Simulation summary

r2SCANh gives MgAu<sub>2</sub>O<sub>4</sub> in I4<sub>1</sub>/a (remark: without LO-TO splitting) a highest zone-center phonon of 653 cm-1.
r2SCAN+U predicts that BiCu<sub>2</sub>O<sub>4</sub> in I4<sub>1</sub>/a has a bulk modulus of 156 GPa.
Boltzmann equation in r2SCAN gives LaIn3S6 in P21/m a share of the lattice thermal conductivity that is tunnelling between modes at 300 K by the Boltzmann equation in r2SCAN of 22.00 %, a ratio of the best direction's lattice thermal conductivity to the worst's at 300 K by the Boltzmann equation in r2SCAN of 2.16, a lattice thermal conductivity in its worst direction at 300 K by the Boltzmann equation in r2SCAN of 0.83 W/(m K), a mean width of the phonons, as a share of their frequency, at 300 K by the Boltzmann equation in r2SCAN of 4.20 % and a mean lattice thermal conductivity at 300 K by the Boltzmann equation in r2SCAN of 1.29 W/(m K).
r2SCAN+rVV10 predicts that Zn<sub>2</sub>InPS<sub>2</sub> in Imm2 (temperature: 300) has a lattice thermal conductivity in its best direction at 300 K by the Boltzmann equation in r2SCAN of 22.79 W/(m K), a mean lattice thermal conductivity with one isotope of each element at 300 K by the Boltzmann equation in r2SCAN of 22.24 W/(m K), a share of the heat-carrying phonons' scattering that is by four-phonon collisions at 300 K by the Boltzmann equation in r2SCAN of 18.0 %, a free path beyond which half of the heat is carried at 300 K by the Boltzmann equation in r2SCAN of 330.7 nm, a lattice thermal conductivity along a at 300 K by the Boltzmann equation in r2SCAN of 21.69 W/(m K) and a lattice thermal conductivity along b at 300 K by the Boltzmann equation in r2SCAN of 22.79 W/(m K).